Simulation summary

Q: What does HSE06 give for cubic SnHg$_{3}$S$_{4}$ (P-43m) (remark: doubtful)?
A: The electron effective mass is 0.63 m_e.

Task: estimate the rVV10 result for C26H8I2F14N2O4 (P-1) (remark: doubtful: two programs disagree under rVV10).
Answer: electron effective mass 3.07 m_e

Task: estimate the r2SCAN result for 2H-tungsten diselenide (+3.38% shear strain between [11-20] and [1-100]) (remark: doubtful).
Answer: electron effective mass 0.52 m_e

Task: estimate the HSE06 result for orthorhombic AgGaSTe (Ima2) (at 4.5 GPa).
Answer: electron effective mass 0.27 m_e

Q: What does TASK give for monoclinic Ga$_{2}$Te$_{2}$S$_{3}$ (C2/m) (remark: doubtful)?
A: The electron effective mass is 0.40 m_e.

Task: estimate the LDA result for orthorhombic Na$_{2}$Ga$_{2}$SeTe$_{3}$ (Fmm2) (-2.4% biaxial strain in the (010) plane) (remark: doubtful: the gap is so narrow that the bands may be inverted).
Answer: electron effective mass 0.20 m_e

Task: estimate the r2SCAN result for RbMg4Bi3 (P4/mmm).
Answer: electron effective mass 0.38 m_e

Q: What does HISS+SOC give for KZn2I5 (C2)?
A: The electron effective mass is 0.36 m_e.

Task: estimate the EV93 result for cubic LiLuNiGe (F-43m) (on the lattice of LiLuNiSi).
Answer: electron effective mass 0.57 m_e

Q: What does HSE06+D3(BJ) give for triclinic C$_{3}$H$_{6}$N$_{8}$ (P-1) (at 2 GPa) (remark: doubtful)?
A: The electron effective mass is 3.66 m_e.

Task: estimate the PBEsol result for tetragonal MgPb$_{4}$SSe$_{4}$ (I4/m) (at 3 GPa).
Answer: electron effective mass 0.19 m_e

Q: What does HSE06 give for triclinic C$_{4}$H$_{24}$Cl$_{2}$N$_{8}$NiO$_{8}$Se$_{4}$ (P-1)?
A: The electron effective mass is 1.03 m_e.

Q: What does PBEsol+SOC give for NiO (R-3m) (+1.5% uniaxial strain along [1-100], other dimensions held) (remark: doubtful)?
A: The electron effective mass is 0.92 m_e.

Task: estimate the PBEsol result for anti-La2O3-type magnesium nitride (+1.5% biaxial strain in the (11-20) plane).
Answer: electron effective mass 0.16 m_e

Q: What does PBEsol give for monoclinic ordered Si$_{0.5}$Ge$_{2.5}$N$_{4}$ (Pm) (+5.4% shear strain between [001] and [010])?
A: The electron effective mass is 0.28 m_e.

Task: estimate the r2SCAN+rVV10 result for orthorhombic C$_{2}$H$_{6}$Br$_{5}$SeTa (Cmc2$_{1}$) (+1.6% biaxial strain in the (100) plane) (remark: doubtful).
Answer: electron effective mass 3.80 m_e

Q: What does LDA give for vacancy-ordered double perovskite Rb$_{2}$SeBr$_{6}$ (-2.4% uniaxial strain along [111]) (remark: doubtful)?
A: The electron effective mass is 0.41 m_e.

Q: What does HSE06 give for monoclinic CdAl$_{4}$SbAs$_{3}$Se (Pm)?
A: The electron effective mass is 0.14 m_e.

Q: What does r2SCAN give for monoclinic strontium orthovanadate (C2) (remark: doubtful)?
A: The electron effective mass is 2.26 m_e.

Q: What does PBEsol give for Pb2Zn3STe4 (R3m) (remark: doubtful: the gap is so narrow that the bands may be inverted)?
A: The electron effective mass is 0.57 m_e.

Task: estimate the GLLB-SC result for Hg2Mg4S3Se3 (P3m1).
Answer: electron effective mass 0.19 m_e

Task: estimate the PBEsol result for PbNi2Cl6 (P-31m) (remark: doubtful).
Answer: electron effective mass 1.83 m_e

Q: What does PBEsol give for orthorhombic Ca$_{4}$TiSiO$_{8}$ (Cmmm) (remark: doubtful)?
A: The electron effective mass is 1.09 m_e.

Task: estimate the r2SCAN+rVV10 result for monoclinic Bi$_{7}$SbSe$_{12}$ (Pm).
Answer: electron effective mass 0.41 m_e